| Formula | Space group | Functional | Result |
|---|---|---|---|
| ordered Bi2Te0.5S2.5 | C2/m, no. 12 | r2SCAN+rVV10 | elastic tensor component C46 -6.4 GPa |
| Ba2In2Sn2As | C2/m | r²SCAN | Fermi-level density of states 0.22 per eV per atom |
| Ca2GaPt4Si3 | P-4m2, no. 115 | r²SCAN | bare conduction-electron plasma energy Ep 4.62 eV; minimum principal-axis bare plasma energy ħω_p,min 2.59 eV; energy of the lowest-lying plasmon 17.01 eV; plasmonic quality factor −ε1/ε2 at 633 nm 0.78; solar absorptance of an opaque sample 34 %; visible light transmission (VLT) through a 10 nm film 35 % |
| CuGa3Ge2Y3 | P-62m, no. 189 | r²SCAN | λ at the reflectance dip 550 nm; reflectance at the local minimum of the reflection spectrum 50 % |
| Nb3Sb2Ti3 | R32, no. 155 | r²SCAN | magnetic moment per atom 0.00 Bohr magnetons per atom |
| Mg2Zr | I4/mmm, no. 139 | r²SCAN | average Bader volume of Mg 12.7 Å3; average Bader volume of Zr 41.5 Å3 |
| Cs2NaAs7 | P21/c | r2SCAN+rVV10 | effective mass of holes at 21° to the c-axis 0.85 m₀; hole effective mass along the b axis 1.6 m₀; hole effective mass mh* at 20° to the [10−1] axis 2.4 m₀ |
| Cs2AgP | Cmcm | r2SCAN+rVV10 | cesium electric field gradient (Vzz) -7.48 ×10²¹ V/m²; EFG asymmetry parameter η at the Cs site 0.08; absolute value of the nuclear quadrupole coupling constant of cesium 0.620 MHz; highest Cs NQR frequency 0.133 MHz; silver electric field gradient (Vzz) -23.5 ×10²¹ V/m²; EFG asymmetry parameter η at the Ag site 0.04 |
| C10H8N2OS2 | P-1, no. 2 | r2SCAN+rVV10 | convex hull distance ΔE_hull 285 meV per atom; cohesive energy 4.98 eV/atom; theoretical density 1.63 g/cm^3 |
| La4SSe2Sn | Imma, no. 74 | r2SCAN+rVV10 | interband contribution to ε2 at 3 eV 5.9; interband contribution to ε2 at 5 eV 7.3 |
| Ta4TiW3 | Pmmm, no. 47 | r²SCAN | elastic tensor component C11 359 GPa; elastic tensor component C12 162 GPa; elastic tensor component C13 165 GPa; elastic tensor component C22 351 GPa; elastic tensor component C23 172 GPa; elastic tensor component C33 344 GPa |
| Ag3AuO2 | R-3m, no. 166 | r²SCAN | nearest-neighbour Au–O distance 2.00 angstrom; nearest-neighbour Ag–O distance 2.09 angstrom |
| Li4O6OsSc | C2, no. 5 | r²SCAN | calculated E_gap 1.52 eV |
| AsCdKO4 | R-3, no. 148 | r²SCAN | linear pressure coefficient of Eg 54.1 meV/GPa; calculated band gap volume deformation potential -3.22 eV; calculated dE_g^dir/d ln V -3.97 eV; bulk modulus 59.5 GPa |
| PtCu3 | I4/mmm | r²SCAN | bare conduction-electron plasma energy Ep 6.56 eV; minimum principal-axis bare plasma energy ħω_p,min 6.42 eV; plasmonic quality factor −ε1/ε2 at 633 nm 0.51; solar absorptance of an opaque sample 33 %; visible light transmission (VLT) through a 10 nm film 26 %; width of the hyperbolic frequency range 0.00 eV |
| CoMo4V5 | P4/mmm, no. 123 | r²SCAN | μ0M 0.12 T; spin polarization at EF 24 % |